| Crystal | Symmetry | Method | Calculated VBM–CBM gap [eV] |
|---|---|---|---|
| Cs3LuBr6 | Fm-3m | DFT-PBE | 4.1 |